Simulation summary

wurtzite AlN with Be on 4.17% of the cation sites and Ti on 4.17% of the cation sites, stress-free, one quasi-random Al44Be2Ti2N48 cell, single domain / DFT (LDA) (remark: the same calculation in r2SCAN+rVV10 missed its lab check) / piezoelectric coefficient d$_{33}$: 6.8 pm/V / piezoelectric coefficient d$_{31}$: -2.7 pm/V / piezoelectric coefficient d$_{15}$: -2.8 pm/V / effective d33,f of a film clamped by its substrate, along c: 4.95 pm/V
otherwise Cl-covered Si(001)-2×1, reaction GeH3SiH3(g) → GeH3* + SiH3* (dissociative adsorption) at the two atoms of one dimer (bare Si and bare Si), 2.36 nm² cell / HSE06-D3(BJ)//r2SCAN+rVV10 (remark: r2SCAN+rVV10 missed its lab check on barriers; a lower path may exist) / E(TS) − E(adsorbed reactants): 0.85 eV / transition-state energy relative to the separated reactants: -0.10 eV / backward energy barrier: 2.76 eV
elementary step CH$_{3}$CH$_{2}$I* ⟶ CH$_{3}$CHI* + H* on a Ru(0001) surface precovered with 1,5-cyclooctadiene at 1.3 nm⁻², 1.59 nm² cell, cod: 1,5-cyclooctadiene / r2SCAN+rVV10//rev-vdW-DF2 (remark: the same calculation in rev-vdW-DF2 missed its lab check on clean surfaces' barriers; a lower path, on which other bonds change too, may exist; a reactant or product has no intact minimum; further bonds break past the saddle) / activation barrier relative to the adsorbed reactant: 0.88 eV
amorphous HfO2 with 6.7 OH per nm², then modified (added HCl: 6.7 per nm²), recoil ejection of H3O from the surface, outward-normal kick to the whole H$_{3}$O, not covalently bound, O 0.41 Å below the topmost atom, 1.19 nm² surface cell at 0 K / DFT-r2SCAN (remark: not checked against measurements; it's an ion on the surface but leaves neutral, so this includes moving an electron; a learned potential made the glass) / unrelaxed removal energy of neutral H$_{3}$O (all atoms fixed): 6.70 eV
AlN, ($\mathrm{Ga_{Al}}$ + $\mathrm{V_{N}}$) complex, net spin moment: 0 μB for charge +1, 1 μB for charge 0 / DD-r2SCAN (remark: such values missed their lab check) / Franck–Condon shift d$_{FC}$ in charge state +1, from the geometry of charge state 0: 0.90 eV / HR factor, q = +1, starting at the q = 0 geometry: 20 / effective phonon frequency ħΩ for charge state +1 in the +1/0 configuration coordinate diagram: 39 meV / Franck–Condon shift d$_{FC}$ in charge state 0, from the geometry of charge state +1: 0.90 eV / HR factor, q = 0, starting at the q = +1 geometry: 19 / effective phonon frequency ħΩ for charge state 0 in the +1/0 configuration coordinate diagram: 41 meV
WBr5 + SiH2Cl2 → W(SiHCl2)Br4 + HBr (silylation, gas phase) / PBE0-D3(BJ)//ωB97X-D3(BJ) (remark: not checked against measurements; strong spin-orbit coupling is left out; an atom bridges the metal and another atom in the product) / Δ$_{r}$H(298 K): 56.4 kJ mol⁻¹
hydroxylated ($\bar{1}$11) surface of monoclinic ZrO$_{2}$ with 4.5 bridging OH groups per nm², Si atom (bonded to C and 2 Cl, and to 2 O of the surface) of intact adsorbed Si(nPr)Cl3, at a coverage of 0.75/nm² / r2SCAN on r2SCAN+rVV10 geometries (remark: partly dissociated, with a bond stretched by over 18%; at best metastable, as a reacted form is lower; a bond of the surface opens) / Bader atomic charge q(Si) in the electronic ground state: 2.90 e / Bader charge on Si in the core-hole state, including the charge of the hole: 2.26 e / core-hole-induced increase in the adsorbate's Bader electron count (overestimates CT): 0.42
Cl_O in amorphous In-Ga-Zn-O (In:Ga:Zn = 1:4:1), O site, first coordination shell in the undefected structure: 3 Ga at 1.83, 1.92, 2.15 Å / DD-PBE0 (remark: a learned potential made the glass; not checked against measurements; one site in one model) / Fermi level, counted upwards from the conduction band minimum, at which the ion takes two electrons and parts into a neutral O vacancy and a distant ion (charge +1): -0.05 eV
Ti in place of one N atom in the top plane of the TiN(100) surface, Ti relaxes off the site / rev-vdW-DF2 (remark: magnetic, but relaxed without spin; metastable, as the impurity lies lower away from the site) / Ti height above the topmost atoms of the clean surface: 1.35 Å / Δr(Ti) relative to the lattice site: 1.35 Å / distance d(Ti–Ti) to the nearest Ti: 2.68 Å / net Bader charge of Ti: -0.12 e / maximum relaxation distance of any host atom: 0.13 Å
SnF4(001), reaction Sn* + 4 F* + 2 H2O(g) → Sn vacancy + SnF2(OH)2(g) + 2 HF(g) at a top Sn atom (originally bonded to 6 F), 1.65 nm² cell / rev-vdW-DF2//r2SCAN+rVV10 (remark: r2SCAN+rVV10 missed its lab check on which materials etch) / overall energy of reaction per atom etched: 3.69 eV
amorphous In-Zn oxide (In:Zn = 1:2), O atom (bonded to 1 In and 3 Zn; 2.58 Å from the defect) at interstitial H (charge -1; as H on metal; nearest metals Zn at 1.7 Å, Zn at 2.0 Å, In at 2.0 Å, In at 2.8 Å and Zn at 3.3 Å) / HSE06 on r2SCAN geometries (remark: such values missed their lab check; a learned potential made the glass; it may ionize in a larger cell; usually not the lowest form at this charge; the sign means little, as η is near 1) / ¹⁷O quadrupolar coupling constant C_Q: -3.09 MHz
cubic SiC (3C, F-43m) doped with 7.6×10²⁰ cm⁻³ S (1.56% of the Si sites), ordered doping, neutral -43m-symmetry centers, lattice parameters constrained to undoped r2SCAN values, excluding spin-orbit coupling / TASK on r2SCAN geometries (remark: not checked against measurements; another form is close in energy, and other methods may prefer it) / height of the Fermi level above the conduction band bottom for rigid-band doping of the pure crystal to the same free-electron density: 0.688 eV / g(E$_{F}$) of the undoped host in the rigid-band model at equal electron concentration: 3.7e+21 per eV per cm³
amorphous Ta2O5 with 4.7 OH per nm², Ta atom (in C12H29N3Ta; bonded to 3 N, and to 2 O of the surface) of the adsorbed product of the step O-H* + Ta(NtBu)(NEt2)3 → O-Ta(NtBu)(NEt2)2* + HNEt2, coverage 0.79 per nm² / PBEsol ΔSCF on r2SCAN+rVV10 geometries (remark: its lab check passed, but had no case like this; one small patch, and a learned potential made the glass; the surface is metastable, as it has a lower form; its calibration, in a metal, may not carry over; the product may have lower forms; less sure for a transition metal in a compound) / Ta 4f7/2 core ionization energy (relative to the vacuum level of the surface with no adsorbate, calibrated using one experimental peak): 27.91 eV
gaseous SeMe(iPr), name: isopropyl(methyl)selenium / binary-encounter-Bethe (BEB) theory on G0W0 levels//ωB97X-D3(BJ) (remark: not checked against measurements) / E(σ$_{max}$) for electron-impact ionization: 66 eV
amorphous Al$_{2}$O$_{3}$ film on amorphous SiO$_{2}$, Si atom (bonded to 1 H at 1.48 Å and 4 O at 1.70 to 1.78 Å; bonded to the added H; 4.1 Å into the amorphous SiO2 from the interface) at interstitial H (charge -1; 4.5 Å into the amorphous SiO2 from the interface) in a stack / r2SCAN ΔSCF on HSE06 geometries (remark: atoms' shifts narrowly missed their lab check; one small model of the interface; the frozen core made Si's shifts 12% too large in test molecules) / Si 2p core-level shift with respect to the mean binding energy in the interior of a-SiO$_{2}$ without the defect: -2.42 eV
gas-phase abstraction Ir(acac)(CO)2 + F → Ir(CH3C(O)CHC(CH2)O)(CO)2 + HF, acac: acetylacetonate / ωB97M-V//ωB97X-D3(BJ) (remark: this method missed its lab check on transition metals' reaction enthalpies) / Δ$_{r}$H(298 K): -165.6 kJ mol⁻¹ / ΔG$_{r}$ at 1 bar and 100 °C: -172.3 kJ mol⁻¹ / ΔG$_{r}$ at 1 bar and 200 °C: -174.5 kJ mol⁻¹ / ΔG$_{r}$ at 1 bar and 300 °C: -176.9 kJ mol⁻¹ / ΔG$_{r}$ at 1 bar and 400 °C: -179.3 kJ mol⁻¹
reaction Ru(acac)(CO)2* → Ru(CO)2* + acac* on Al/Ru-terminated RuAl(110), acac: acetylacetonate / rev-vdW-DF2 (remark: this method missed its lab check; DFT didn't follow the whole path) / activation barrier relative to the adsorbed reactant: 0.92 eV
1L In$_{2}$S$_{2}$Se (α-In$_{2}$Se$_{3}$ prototype, bottom→top S-In-S-In-Se), relaxed starting from the polar arrangement, bottom metal 4-fold, top metal 6-fold coordinated / HSE06 on r2SCAN+rVV10 geometries (remark: not checked against measurements; another form is lower than the polar one) / computed band-gap energy: 1.28 eV
gas-phase dissociative electron attachment e⁻ + GeH3(NHtBu) → GeH2(NHtBu)⁻ + H / CCSD(T)//ωB97X-D3(BJ) (remark: not checked against measurements) / thermochemical threshold E$_{th}$(0 K): 1.91 eV
SiO$_{2}$(101) (α-cristobalite, 4.9 single silanols/nm²), band of the skeletal bend at C bonded to three C and Hf (mixed with the skeletal bend at Hf bonded to six C and two O; skeletal bend at CH bonded to two C and Hf; the lower in wavenumber of 2 such; one mode per cell) at the reacting site after the step O-H* + Hf(MeCp)2Me(OMe) → O-Hf(MeCp)Me(OMe)* + MeCpH, slab model with a cell area of 1.6 nm² / r2SCAN+rVV10 (remark: not checked against measurements; the product may have lower forms) / infrared band strength per cell for out-of-plane polarisation: 0.0 km/mol
cubic In$_{2}$O$_{3}$, $\mathrm{Be_{In}}$ center, charge +1, spin 1, on the In site with 6 O at a mean 2.19 Å, about C1 symmetry, nucleus: Be with 3 O at 1.59 to 1.66 Å, part of the defect, 2.95 Å from the atom with the most spin / r2SCAN on HSE06 geometries (remark: a lower, rearranged state exists) / A$_{iso}$(⁹Be): 0.38 MHz / ⁹Be dipolar HFC constant A$_{dip}$ (A∥ = A$_{iso}$ + 2A_dip): 0.17 MHz / ⁹Be quadrupole coupling constant: 1.91 MHz / integrated spin magnetization in the atom's Voronoi volume: -0.006 electrons
reactant-side complex (gas-phase protolysis, SiCl(CH$_{3}$)(OH)$_{2}$ + H$_{2}$O → SiCl(OH)$_{3}$ + CH$_{4}$), spin-zero state / ωB97X-D3(BJ) / distance between the H and C atoms that become bonded in the reaction: 4.60 Å / Mayer bond order (MBO) of the H–C bond created during the reaction: 0.00
gaseous PbF, name: lead monofluoride / binary-encounter-Bethe (BEB) theory on G0W0 levels//ωB97X-D3(BJ) (remark: not checked against measurements; too low, as an outer core shell is left out) / total electron-impact ionization cross section Q$_{ion}$(50 eV): 5.52 Å² / total electron-impact ionization cross section Q$_{ion}$(70 eV): 5.63 Å² / total electron-impact ionization cross section Q$_{ion}$(100 eV): 5.37 Å² / total electron-impact ionization cross section Q$_{ion}$(200 eV): 4.23 Å² / total electron-impact ionization cross section Q$_{ion}$(500 eV): 2.50 Å² / total electron-impact ionization cross section Q$_{ion}$(1000 eV): 1.52 Å²
GaAs, ($\mathrm{S_{As}}$ + $\mathrm{V_{Ga}}$) complex, charge 0, C3v symmetry, local vibrational mode: the only one, 2-fold degenerate / DFT-r2SCAN (remark: the ground state's spin is unsure; another spin is lower in r2SCAN; may lie within the host's longitudinal optical band) / mode kinetic energy fraction on the defect S: 0.75 / largest single-atom fractional contribution to the mode kinetic energy among the 3 Ga neighbors 2.38 Å away from the S of the defect: 0.06 / fraction of the mode's kinetic energy on a Ga atom 2.38 Å from the defect's S atom (2nd largest fraction among 3 such atoms): 0.05 / 3rd largest fractional contribution to the mode kinetic energy among the 3 Ga neighbors 2.38 Å away from the S of the defect: 0.05
HfO$_{2}$ film on the Si(001) substrate, O vacancy (charge 0; 2.7 Å into the amorphous HfO2 from the interface; nearest its centre are Hf at 2.1 Å, Hf at 2.1 Å and Hf at 2.1 Å) in a stack / PBEsol on HSE06 geometries (remark: atoms' shifts narrowly missed their lab check; one small model of the interface) / defect-induced initial-state O 1s core-level shift for one atom 3.5 Å from the defect center: 0.02 eV / defect-induced initial-state Si 2p core-level shift for one atom 3.6 Å from the defect center: 0.01 eV / defect-induced initial-state O 1s core-level shift for one atom 3.8 Å from the defect center: -0.01 eV
a-GaZnO (Ga:Zn = 2:1), O atom (bonded to 2 Ga and 1 Zn; 3.99 Å from the defect) at interstitial H (charge +1; as a hydroxyl; nearest metals Ga at 2.3 Å, Zn at 2.6 Å, Zn at 2.6 Å, Ga at 3.0 Å and Zn at 3.3 Å) / LAK on r2SCAN geometries (remark: such values missed their lab check; a learned potential made the glass) / ¹⁷O quadrupolar coupling constant C_Q: 2.37 MHz
4H-SiC, ($\mathrm{Al_{Si}}$ + $\mathrm{C_{i}}$) complex, lowest-energy structure taken separately for each charge / DD-r2SCAN (remark: not checked against measurements) / relaxation volume in charge state +1 with the Fermi level at the valence band maximum: 13.9 Å³ / relaxation volume of the defect with charge +1, electron chemical potential at the CBM: 14.4 Å³ / change in formation energy per unit tensile biaxial strain in the (001) plane for charge state +1 with the Fermi level at the valence band maximum: -319 meV/% / dE_f/dε for uniaxial stress ∥ [100] (ε > 0 in tension, q = +1, E$_{F}$ = E$_{VBM}$, min. over orientations): -132 meV/% / maximum strain derivative of the defect formation energy over orientations, uniaxial tension along [100], charge state +1, Fermi level at the VBM: -125 meV/%
clean β-Ga$_{2}$O$_{3}$(010) slab, C atom (in C2H5; bonded to 2 H and C, and to Ga of the surface) of reacted GaEt3 (split into C4H10Ga (on O) and C2H5 (on Ga)), at a coverage of 0.73/nm² / r2SCAN on r2SCAN+rVV10 geometries (remark: the surface is metastable, as it has a lower form; other products may be lower) / Bader atomic charge q(C) in the electronic ground state: -0.39 e / Bader charge on C in the core-hole state, including the charge of the hole: -1.19 e / core-hole-induced increase in the adsorbate's Bader electron count (overestimates CT): 0.40
Al(C2H5)3 adsorbed on Al-terminated Al3Ta(110) precovered with 5.0 C2H5 per nm², 1.4 nm² cell / rev-vdW-DF2 (remark: this method missed its lab check on clean surfaces; it may split as it lands; an adsorbed state may be short-lived; it binds differently on the clean surface) / shift in adsorption energy vs. the clean surface (positive if weaker): 0.85 eV
the aqueous cleavage of the Si-P bond of SiF3-PH2 (a cluster model of phosphorus-doped silicon) by water, 3 further explicit waters, in pure water, associative path / PBE0-D3(BJ)/SMD//B3LYP-D4 (remark: this method missed its lab check) / ΔG$_{PC}$ relative to isolated reactants (T = 25 °C): -48.5 kJ mol⁻¹
an extra N atom in amorphous W64B20N16, mean over cells / DFT-r2SCAN (remark: not checked against measurements; a cell of the glass isn't fully settled; the settled glass's own saddles weren't calculated, which makes the barrier unsure; exchange with the host's own atoms wasn't searched, and may be easier; a learned potential made the glass) / ZPE correction to the permeation activation energy, relative to gaseous N$_{2}$: 0.00 eV
MgO, $\mathrm{Ge_{Mg}}$ center, net spin moment: 0 μB for charge +2, 1 μB for charge +1 / HISS (remark: one charge is never the lowest (negative U); such barriers missed their lab check, and real ones can be far lower) / classical hole capture barrier at charge +1 from the configuration coordinate diagram: 1.36 eV